Simulation summary

Crystal & Symmetry & System & Functional & Remark & Result \\
\hline
amorphous HfO$_2$ surface bearing 6.7 OH groups per nm² & - & reaction O-H* + Hf(MeCp)2Me(OMe) → O-Hf(MeCp)2Me* + MeOH (Hf(MeCp)2Me(OMe) = methoxo(methyl)bis(methylcyclopentadienyl)hafnium) at a full inhibitor layer of acetylacetone (enol) (bound by Hacac + OH* → C5H7O2* + H2O; 3.3 per nm²), 1.19 nm² surface unit cell & ωB97M-V//r²SCAN+rVV10 & not checked against measurements; a higher saddle may lie on the way; a lower path may exist; a spectator ligand has slipped on or left its metal; a surface atom is drawn up, over an unknown barrier; an unconfirmed saddle; one patch of a glass that a learned potential made & energy of the transition state with respect to the separated reactants 2.69 eV; energy barrier with respect to the adsorbed state 3.55 eV; shift of the transition-state energy by the inhibitor, inhibited less uninhibited surface, each at its best site 3.44 eV \\
gas-phase reaction Ti(SMe)4 → Ti(SMe)3 + SMe & - & - & a collision-limit estimate on r²SCAN-D4//PBE0-D3(BJ) & not checked against measurements & upper bound on log10(k∞/s⁻¹) at 200 °C -15.1; upper bound on log10(k∞/s⁻¹) at 300 °C -9.2; upper bound on log10(k∞/s⁻¹) at 400 °C -5.0 \\
B-Nb2O5 & C2/c & Ga on Nb's site & DFT-r2SCAN & - & no. of unpaired e⁻ (charge 0) 0.0; no. of unpaired e⁻ (charge -1) 1; no. of unpaired e⁻ (charge -2) 0.0 \\
β-trisilicon tetranitride & - & vacancy–hydrogen complex (V$_\text{N}$–H$_\text{i}$), charge -1, spin 1/2, on the N site with 3 Si at a mean 1.74 Å, about C1 symmetry, nucleus: N with 3 Si at 1.73 to 1.77 Å, 1.77 Å from the atom with the most spin & DFT-HSE06 & this charge is never the stable one & integrated p spin density inside the atomic PAW sphere 0.030 electrons \\
solid Ti(C9H15N2)(C5H4tBu)Cl2 (C9H15N2 has SMILES CC(C)c1cc(C(C)C)[n-]n1) & - & molecular solid crystallizing in C2/c, primitive cell containing 4 formula units & rev-vdW-DF2 & - & volumetric mass density 1.341 g/cm3; lattice parameter (unique axis) 10.487 Å \\
the reaction CH2NH2* → CHNH2* + H* on Al/Sc-terminated Al3Sc(111) & - & - & optB88-vdW//rev-vdW-DF2 & the same calculation in rev-vdW-DF2 missed its lab check & transition-state energy relative to the adsorbed reactant 1.15 eV \\
PtSi (platinum monosilicide) & Pnma & - & r²SCAN + defect scattering theory & not checked against measurements; the crystal distorts easily, so it may depend on the cell & off-stoichiometry residual resistivity coefficient per at.% Pt excess, for Pt-rich material with V_Si vacancies at low defect concentration 33.6 uOhm cm; off-stoichiometry residual resistivity coefficient per at.% Si excess, for Si-rich material with V_Pt vacancies at low defect concentration 73.2 uOhm cm \\
transition state of the gas-phase reaction Hf(CH3)2Cp2 + cyclo[NHSiH2NHSiH2] → Hf(NHSiH2NHSiH2(cyclo[CHCHCHCHCH]))(CH3)2Cp & - & singlet path; second reactant: a molecular model of a silazane ring of two Si; surface modeled: silicon nitride & ωB97X-D3(BJ) & another of the model's groups binds in the highest saddle, which may lie too low & Si···C separation in the nascent bond 2.32 Å; Mayer bond order between the bond-forming Si and C atoms 0.37 \\
gas-phase dissociative electron attachment e⁻ + 1-C6H12 → CH3CH2CHCH2CHCH2⁻ + H & - & parent molecule: 1-hexene & B2GP-PLYP-D3(BJ)//ωB97X-D3(BJ) & not checked against measurements & minimum energy thermochemically required for the reaction at 0 K 4.02 eV \\
elementary step CH$_3$C(O)CC(CH$_2$)O* + O* → CH$_3$C(O)CC(CH)O* + OH* on Mo(110) & - & - & rev-vdW-DF2 & - & C-H bond length in the transition state (breaking bond) 1.54 Å; length of the forming H-O bond in the transition state 1.21 Å; magnitude of the imaginary vibrational wavenumber at the saddle point, slab kept rigid 1398 cm⁻¹; q$_{ads}$(TS), net Bader charge -3.12 e; ZPE difference between transition state and initial state -0.17 eV \\
CH$_2$ adsorbed on OH-terminated amorphous SiO$_2$ (4.1 OH nm⁻²) & - & coverage 0.69 per nm², reacted: CH3 (with H from the surface, on O) & ωB97M-V//r²SCAN+rVV10 & the same calculation in r2SCAN+rVV10 missed its lab check; one small patch, and a learned potential made the glass; the surface is metastable, as it has a lower form; other products may be lower & energy of reactive adsorption from the gas phase, negative for exothermic adsorption -4.11 eV \\
bare TiN(100) & - & reaction Hf(NEtMe)4 → C12H31HfN4* + H* (by C-H scission, on the surface's metal atoms; Hf(NEtMe)4 = tetrakis(ethylmethylamido)hafnium), 1.16 nm² cell, gas at 10 Pa & transition-state theory on r²SCAN+rVV10 & this method missed its lab check on sticking probabilities; crowded by its periodic images & Arrhenius activation energy of the reaction from the adsorbed state at 250 °C 1.01 eV; lg(A/s⁻¹) for the forward reaction of the adsorbed reactant, T = 250 °C 13.0; log10 of the rate constant from the adsorbed state in s⁻¹ at 250 °C 3.3; log10 of the backward rate constant (s⁻¹) at 250 °C 7.0; log10 of the reaction probability per surface collision at 250 °C 0.0 \\
Cu$_2$O(100) with a bridging OH density of 5.6 nm⁻², as a model of the native oxide on Cu & - & reaction O-H* + AlMe2(OiPr) → O-AlMe(OiPr)* + CH4 (AlMe2(OiPr) = isopropoxodimethylaluminium), A = 1.43 nm², P = 10 Pa & transition-state theory on rev-vdW-DF2//r²SCAN+rVV10 & this method missed its lab check on sticking probabilities; includes a rearrangement of the surface; with estimated vibrations & log10 of the rate constant from the adsorbed state in s⁻¹ at 250 °C 8.2 \\
rutile tin(IV) oxide & - & carbon-on-tin substitution (C$_\text{Sn}$) & r²SCAN with HSE06 band edges & - & ZPL (e⁻ capture at q = +1) 1.55 eV; relaxation energy E$_{rel}$ (electron capture, initial charge +1) 0.69 eV; mean phonon energy ħω for electron capture at q = +1 63 meV; lower-bound Huang-Rhys factor for capture of an electron by the defect with charge +1 11.1; classical activation energy for non-radiative electron capture by a centre of charge +1 0.26 eV; PL band width W(300 K) for electron capture by the +1 state 0.54 eV \\
amorphous HfO$_2$/amorphous SiO$_2$ heterostructure & - & O atom (bonded to 1 Si at 1.61 Å and 1 Ti at 1.88 Å with an angle of 140°; bonded to the added Ti; 0.2 Å into the amorphous SiO2 from the interface) at Ti on Hf's site (charge -1; spin moment 1 μB; at the interface) in a stack & PBEsol ΔSCF on HSE06 geometries & atoms' shifts narrowly missed their lab check; one small model of the interface; includes a wider rearrangement of the stack & O 1s initial-state shift referenced to the same atom without the defect -0.32 eV; core-hole screening contribution to the O 1s shift with respect to the same atom in the absence of the defect -0.09 eV \\
amorphous InGaZnO4 & - & In atom (neighbours O at 2.07, 2.14, 2.20, 2.24, 2.40 and 2.51 Å; H at 2.13 Å; nearest metal In at 3.21 Å; 2.13 Å from the defect) at interstitial H (charge 0; as H on metal; nearest metals Zn at 1.7 Å, In at 2.1 Å, In at 2.7 Å, In at 3.1 Å and Ga at 3.3 Å) & HSE06 on r²SCAN geometries & a learned potential made the glass; the structure isn't a minimum in HSE06; this form is never the stable one in HSE06 & spin-up minus spin-down s-electron count in the atomic PAW sphere -0.007 electrons; p component of the local spin magnetization in the PAW sphere 0.004 electrons; d component of the site-projected spin magnetisation (PAW sphere) 0.011 electrons \\
interstitial-type H defect near the boundary of non-crystalline HfO$_2$ on non-crystalline InGa$_3$Zn$_2$O$_8$ & - & depth of 0.9 Å in amorphous InGa$_3$Zn$_2$O$_8$ from interface 1, 1 O neighbor(s) in charge state +1, 1 O neighbor(s) in charge state -1 & HISS & one site in one model; one charge is only metastable; includes a wider rearrangement of the stack; the H stays a proton, with its electrons on the stack's own atoms; the same calculation in HSE06 missed its lab check & defect level (+1/0) above E$_V$ of a-InGa$_3$Zn$_2$O$_8$ 5.93 eV \\
dissociative ionization of gas-phase GaCl$_2$(PH$_3$) by electron impact to give GaCl(PH$_3$)⁺ + Cl + 2e⁻ & - & - & CCSD(T)//ωB97X-D3(BJ) & not checked against measurements & minimum energy thermochemically required for the reaction at 0 K 10.64 eV \\
CH$_2$CCHC adsorbate on Ru(10$\bar{1}$1) & - & - & rev-vdW-DF2 & - & adsorbate net charge from Bader charge analysis -0.97 e; Δφ on adsorption at 0.93 nm² per adsorbate -0.33 eV; highest adsorbate normal-mode frequency (harmonic approximation) 3026 cm⁻¹ \\
fourth transition state in the aqueous cleavage of the Si-N bond of Si(NH2)3-NHSi(CH3)3 (a cluster model of SiCN) by HF & - & 3 further explicit waters, etchant at 1 mol/L, associative path; at this point: Si-N breaks & ωB97M-V/SMD//B3LYP-D4 & - & Wiberg index of the scissile Si–N bond to the leaving group 0.11; partial charge on the central Si from IAO population analysis 1.84 e; leaving-nitrogen IAO charge -1.00 e \\
the gas-phase reaction BH3 → BH2 + H & - & - & ωB97M-V//PBE0-D3(BJ) & not checked against measurements & reaction enthalpy Δ$_r$H at T = 298 K 444.8 kJ mol⁻¹ \\
HCHO(a) → HCO(a) + H(a) on CoSi$_2$(110)-Co/Si & - & - & rev-vdW-DF2 & - & C-H bond length in the transition state (breaking bond) 1.72 Å; magnitude of the imaginary vibrational wavenumber at the saddle point, slab kept rigid 644 cm⁻¹; q$_{ads}$(TS), net Bader charge -1.35 e; ZPE difference between transition state and initial state -0.18 eV \\
Si(100)-2×1 with both atoms of every dimer capped by a single H & - & reaction Si-H* + SiH2I2 → Si-SiH2I* + HI (ligand exchange on a hydrogen-ended surface), surface cell area 1.18 nm² & r²SCAN+rVV10 & - & formed Si-Si bond length in the final state (FS) 2.34 Å \\
HfZrO$_4$ (hafnium zirconate) & P2$_1$ & tantalum-on-hafnium substitution (Ta$_\text{Hf}$), atomically ordered alloy & DFT-r2SCAN & the spin is unsure & Ta site-projected magnetic moment inside the PAW augmentation sphere, defect charge -1 1.09 Bohr magnetons; Ta site-projected magnetic moment inside the PAW augmentation sphere, defect charge -2 0.50 Bohr magnetons \\
NiCl$_2$ (10$\bar{1}$4) surface & - & reaction Ni* + 2 Cl* + CH3SH(g) → Ni vacancy + NiCl(SCH3)(g) + HCl(g) at a top Ni atom (originally bonded to 5 Cl), surface unit cell of 1.44 nm² & r²SCAN+rVV10 & this method missed its lab check on which materials etch & overall energy of reaction per atom etched 3.73 eV \\
H_i in a-In-Ga-Zn-O (In:Ga:Zn = 2:1:1) & - & E$_F$ = E$_{CBM}$, μ = ½E(H$_2$) & HSE06 (relaxed in HSE06) & a learned potential made the glass; not checked against measurements; some of its traps are shallow in r2SCAN, and may ionise in a larger cell & σ of the defect formation energy E^f over all sampled sites for q = -1 0.44 eV \\
wurtzite GaN with Mg on 8.33% of the cation sites and Si on 8.33% of the cation sites & - & stress-free, one quasi-random Ga40Mg4Si4N48 cell, single domain & DFT-r2SCAN & not checked against measurements & stiffness coefficient C11 350 GPa; stiffness coefficient C12 128 GPa; stiffness coefficient C13 94 GPa; stiffness coefficient C33 376 GPa; stiffness coefficient C44 95 GPa \\
bare W(110) slab & - & reaction [C8H20NSi]* + HfCl4 → Cl* + [C8H20NSi]HfCl3* at a full inhibitor layer of butyl(dimethylamino)dimethylsilane (bound by SiMe2(nBu)(NMe2) → SiC8H20N* + ½ H2; 2.0 per nm²), 1.48 nm² surface unit cell & r²SCAN+rVV10 & not checked against measurements & E(adsorbed products) − E(separated reactants) 0.38 eV \\
free pair of neutral beryllium and bismuth atoms & - & ΔE = E$_{pair}$ − ΣE_atom, lowest electronic state identified & scalar-relativistic Hartree-Fock & not checked against measurements & interaction energy ΔE$_{int}$ at 0.15 Å 9531.7 eV; interaction energy ΔE$_{int}$ at 0.2 Å 5327.2 eV; interaction energy ΔE$_{int}$ at 0.25 Å 3325.0 eV; interaction energy ΔE$_{int}$ at 0.3 Å 2209.3 eV; interaction energy ΔE$_{int}$ at 0.35 Å 1516.9 eV; interaction energy ΔE$_{int}$ at 0.4 Å 1073.3 eV \\
bare Cu(111) & - & intact adsorbed SiHMe3, coverage 1.14 per nm² & r²SCAN on r²SCAN+rVV10 geometries & - & work function after adsorption 3.90 eV \\
gaseous MoO(NH2) & - & name: amidooxomolybdenum & ωB97M-V//ωB97X-D3(BJ) & the doublet is spin-contaminated, so the true gap may differ much & relative electronic energy of the doublet state (quartet = 0) 0.50 eV \\
the reaction TaF5* → TaF4* + F* on N-terminated ε-TaN(10-11) & - & - & RPBE//rev-vdW-DF2 & this method puts whole depositions too far uphill & reaction energy relative to isolated adsorbed species, without coadsorbate interactions -1.01 eV \\